When Sr2Rh in Fm-3m, #225 is calculated with r2SCAN+SOC, the computed energy gap is 0.0 eV.
When In3GaAs3P in Pmm2 is calculated with hybrid DFT (HSE06), the computed energy gap is 0.6 eV.